Simulation summary

| compound | symmetry | system | method | remark | result |
|---|---|---|---|---|---|
| CaO(100) at zero adsorbate coverage | - | reaction Ca* + TiF4(g) → [1 Ti in Ca's place, with 2 F adsorbed]* + CaF2(g) at a top Ca atom (originally bonded to 5 O), 1.37 nm² cell | HSE06-D3(BJ)//r2SCAN+rVV10 | not checked against measurements | conversion reaction energy -0.17 eV |
| gas-phase reaction of RhCl(CO)₂ with CH₃C(O)OH to form Rh(CH₃C(O)O)(CO)₂ by proton transfer and HCl elimination | - | - | ωB97X-D3(BJ) | - | length of the first reactant's rhodium–chlorine bond undergoing reaction 2.24 Å; Mayer bond index for the Rh-Cl bond that reacts in the first reactant 0.84; Hirshfeld charge q_Rh in reactant 1 0.27 e; separation between the H and O atoms of the second reactant's reacting bond 0.97 Å; Mayer's bond order for the reacting hydrogen-oxygen bond in the second-listed reactant 0.95 |
| rutile GeO2 | P42/mnm | Co on Ge's site, net spin 2 μB at charge -1 and 3 μB at charge -2, in a metastable form at charge -1 | HSE06 hybrid DFT | a lower electronic state was found | (-/2-) CTL above the VBM 2.74 eV; (-/2-) CTL below the CBM 1.03 eV |
| tetragonal Hf₀.₅Zr₀.₅O₂:Sr,W (P42/nmc, 6.25% Sr and 6.25% W relative to all cations) | - | stress-free, one quasi-random Hf14Zr14Sr2W2O64 cell | DFT-LDA | not checked against measurements; the tetragonal cell is distorted, and is tetragonal only on average | pseudocubic short-axis length 5.052 Å; intermediate pseudocubic lattice parameter 5.082 Å; longest pseudocubic lattice parameter 5.132 Å |
| Al(CH₃)₂Cl + RuCl₄ → Al(CH₃)₂Cl₂ + RuCl₃ reaction with all species adsorbed on Al/Ru-terminated RuAl(110) | - | - | harmonic transition-state theory on rev-vdW-DF2 | this method missed its lab check on barriers; a bond is so stretched that an adsorbate may be little more than its pieces; close to its periodic image, so may depend on the cell's size; only an estimate, as no saddle converged; further bonds break past the saddle | lg(k_rev/s⁻¹) at 300 °C, site-normalised, unit coverages 4.5 |
| aqueous-phase scission of the germanium–oxygen bond in Ge(OGeH₃)₂(OH)-OGeH₃ (a molecular model for GeO₂) by H₃PO₄ | - | 3 further explicit waters, etchant at 1 mol/L, associative path | LC-ωPBE-D3(BJ)/SMD//B3LYP-D4 | this method missed its lab check | G(reactant complex) − G(separated reactants) at 25 °C 1.6 kJ mol⁻¹; Gibbs free energy change at 25 °C from the separated reactants to transition state 1 (Ge-O bond-forming step) 29.6 kJ mol⁻¹; free energy of intermediate 1 (adduct) at 25 °C with respect to the separated reactants 22.5 kJ mol⁻¹; ΔG‡ of TS2 (2 H transfers) measured from the separated reactants at 25 °C 38.3 kJ mol⁻¹; G_rel of intermediate 2 (adduct, 25 °C, reference: reactants at infinite separation) 17.3 kJ mol⁻¹; Gibbs free energy change from the isolated reactants to transition state 3 (germanium–oxygen bond scission) at 25 °C 36.1 kJ mol⁻¹ |
| 4H-SiC(0001):H (1 H per top Si) | - | band of the antisymmetric N-C stretch of CH3 bonded to N (mixed with the rock of CH3 bonded to N; 2 modes per cell) at the reacting site after the step Si-H* + Hf(NMe2)4 → Si-Hf(NMe2)3* + HNMe2, 1.0 nm² cell | rev-vdW-DF2 | not checked against measurements; the product may have lower forms | absolute IR intensity A per cell (E-field perpendicular to the surface) 0.0 km/mol |
| non-crystalline CaMgSi₂O₆ | - | reaction Si-O + NH3 → Si-NH2 + H-O of one molecule with one Si-O bond, at one 1.68 Å bond picked as typical, with the attacked Si bonded to 4 O, and the leaving O to 2 Si and 1 Mg at angles of 96° and 126° to the bond | r2SCAN+rVV10 | barely checked against measurements; a learned potential made the glass; other bonds change too; probably about 0.2 eV too low, to judge by coupled cluster on molecules; the search is unsure in glasses with a metal; includes the molecule's move from another atom, where it may react more easily | reaction barrier measured from the molecule's most stable state beside the bond 0.96 eV |
| interstitial hydrogen in amorphous indium niobium oxide (In:Nb = 5:1) | - | mean over sites | HSE06 (relaxed in HSE06) | a learned potential made the glass; not checked against measurements; in r2SCAN it would probably ionise first at some sites | E_a,min of a single metal-to-metal H hop, q = -1 0.96 eV |
| an extra Bi atom in amorphous La2O3 | - | charge +1, Fermi level at mid-gap, mean over cells' lowest sites | r2SCAN meta-GGA | not checked against measurements; a learned potential made the glass; the glass settled further in some cells | solution energy with respect to elemental bulk Bi 0.13 eV; solution energy relative to an isolated Bi atom -2.15 eV |
| CuCl(110) | - | ligand transfer Cl* + HI → I* + HCl, which hands I to a top Cu atom (originally bonded to 3 Cl), 1.60 nm² cell | transition-state theory on rev-vdW-DF2//r2SCAN+rVV10 | r2SCAN+rVV10 missed its lab check on barriers; a lower path may exist; the whole slab distorted, so it may not be the real surface | log10 of the gas-surface reaction rate per open site in s⁻¹ at 1 Torr and 150 °C, gas phase as the initial state 3.3; log10 of the gas-surface reaction rate per open site in s⁻¹ at 1 Torr and 250 °C, gas phase as the initial state 3.0; log10 of the gas-surface reaction rate per open site in s⁻¹ at 1 Torr and 350 °C, gas phase as the initial state 2.8; log10 of the rate constant (s⁻¹) from the adsorbed state at 150 °C 9.5; log10 of the rate constant (s⁻¹) from the adsorbed state at 250 °C 9.9; log10 of the rate constant (s⁻¹) from the adsorbed state at 350 °C 10.2 |
| TiAlN₂ | No. 141 | P bound to the N vacancy, P next to 3 Al and 3 Ti, including the vacancy's formation, P taken from PH3 with release of H2, removed N referred to the pure element | r2SCAN+rVV10 on rescaled r2SCAN geometries | not checked against measurements | solution energy without ZPE correction 5.45 eV; heat of solution with the ZPE correction calculated in r2SCAN 5.30 eV |
| wurtzite aluminium nitride | - | O replacing N, net spin 1 μB at charge 0 and 0 μB at charge -1 | DD-r2SCAN | one charge is never the lowest (negative U) | ΔQ (0/-1) 3.93 amu^½ Å; maximum atomic displacement between charge states 0 and -1 0.76 Å |
| amorphous 5:1:6 indium-gallium-zinc oxide | - | O atom (bonded to 2 In and 2 Ga; to 1 In and 2 Ga without the defect; 2.52 Å from the defect) at an O vacancy with one H 2.7 Å away (charge -1; as H on metal; the missing O was bonded to 2 In and 2 Zn; the metals nearest to the vacant site are In at 1.7 Å, Zn at 1.9 Å, In at 2.0 Å, Zn at 2.7 Å and Ga at 3.6 Å) | LAK on r2SCAN geometries | such values missed their lab check; a learned potential made the glass; it may ionize in a larger cell; metals trap two of the electrons, and in HSE06 such forms are almost never as stable as charge +1 | ¹⁷O quadrupole coupling constant (C_Q) -2.97 MHz |
| copper dialuminide | No. 140 | freestanding 0.75 nm (101) film, 12 atomic layers, both faces Al-terminated and cut 0.34 Å above the next Cu layer, with 4.3 N atoms/nm² adsorbed in an ordered layer on the top face, 300 K, current along [1-1-1] | RPBE on rescaled r2SCAN geometries | not checked against measurements; partly reconstructed from the ideal cut | ballistic conductance normalised to width 4.19 G₀/nm; G_ballistic/A 0.425 ×10¹⁵ S/m²; bulk-normalized ballistic conductance per area 0.438; conductivity relative to bulk at the same constant relaxation time 0.284; ballistic conductance normalised by that of the bare film for the same transport direction 0.669 |
| amorphous 3:1:1 indium-gallium-zinc oxide | - | In atom (bonded to 6 O; 3.57 Å from the defect) at an O vacancy holding one H (charge +1; as H on metal; the missing O was bonded to 2 In, 1 Ga and 1 Zn; nearest metals Ga at 1.7 Å, In at 2.2 Å, In at 2.3 Å, Zn at 2.7 Å and Ga at 3.2 Å) | r2SCAN meta-GGA | such values missed their lab check, which had only other elements; a learned potential made the glass; includes a lasting rearrangement of the glass; the sign means little, as η is near 1 | ¹¹⁵In quadrupolar coupling constant C_Q -288 MHz; electric field gradient asymmetry parameter 0.91 |
| amorphous 3:1:2 indium-gallium-zinc oxide | - | Zn atom (bonded to 5 O and 1 H; to 6 O without the defect; 1.98 Å from the defect) at interstitial H (charge -1; as H on metal; nearest metals In at 1.8 Å, Zn at 2.0 Å, Ga at 2.7 Å, In at 2.8 Å and Zn at 2.9 Å) | HSE06 on r2SCAN geometries | such values missed their lab check; a learned potential made the glass; usually not the lowest form at this charge; includes a lasting rearrangement of the glass | ⁶⁷Zn quadrupolar coupling constant C_Q 15.0 MHz |
| intermediate (INT) along the aqueous-phase pathway for Al–Sb bond breaking by the OH⁻ anion in the AlCl₂(H₂O)-SbH₂ cluster model of AlSb | - | 3 further explicit waters, etchant at 1 mol/L, hydrolysis; at this point: with the bond broken and no new group other than water on the metal | ωB97M-V/SMD//B3LYP-D4 | - | intrinsic atomic orbital (IAO) charge on the Al center 1.25 e; leaving Sb atom charge (IAO) -0.51 e |
| the reaction CH3CH2I* → CH2CH2I* + H* on Mo(110) precovered with 2.3 (Cp) per nm² | - | 1.75 nm² cell | harmonic transition-state theory on rev-vdW-DF2 | this method missed its lab check on clean surfaces' barriers; the saddle is mainly another motion than the bond's breaking; further bonds break past the saddle | log10 k_f(200 °C) in s⁻¹ 11.9; log10 k_f(300 °C) in s⁻¹ 12.0; log10 k_f(400 °C) in s⁻¹ 12.1 |
| isolated Rh atom on a suspended pristine 1T-PtSe₂ monolayer | - | - | RPBE on r2SCAN+rVV10 geometries | the same calculation in r2SCAN+rVV10 missed its lab check; may not be converged; at its deepest site the atom has taken the place of one Pt, which it pushed off | E_bind at the most favourable binding site, free-atom reference, positive when bound 2.81 eV |
| anatase TiO2 | I41/amd | Cr on Ti's site, charge +2, spin 1, about Cs symmetry, nucleus: O with 1 Cr at 2.01 Å and 2 Ti at 2.13 to 2.24 Å, 2.01 Å from the atom with the most spin | r2SCAN on HSE06 geometries | a lower, rearranged state exists; the ground state is unsure; in a test radical the isotropic part was over 25% off the all-electron value | isotropic hyperfine interaction with the oxygen-17 nucleus -50.1 MHz; ¹⁷O anisotropic hfi parameter (A∥ − a)/2 -61.1 MHz |
| the reaction AlClF2* → AlF2* + Cl* on Al-terminated NiAl(100) | - | - | r2SCAN+rVV10//rev-vdW-DF2 | this method puts whole depositions too far uphill | energy of reaction with all species adsorbed separately 0.11 eV |
| amorphous In-Zn oxide (In:Zn = 1:5) | - | Zn atom (bonded to 4 O; 3.33 Å from the defect) at interstitial H (charge -1; as H on metal; nearest metals Zn at 1.7 Å, Zn at 1.7 Å, Zn at 2.1 Å, Zn at 2.6 Å and In at 3.1 Å) | LAK on r2SCAN geometries | such values missed their lab check; a learned potential made the glass; usually not the lowest form at this charge | ⁶⁷Zn quadrupolar coupling constant C_Q -7.8 MHz |
| hydroxylated Y₂O₃(111) (bixbyite) with 3.1 μ-OH per nm² | - | reaction OH* + MeOH → OMe* + H2O (surface group's replacement), 1.94 nm² cell | r2SCAN+rVV10 | the product isn't quite the equation's | zero-point vibrational energy (ZPVE) correction to the energy of reaction, from separated reactants to separated products -0.08 eV |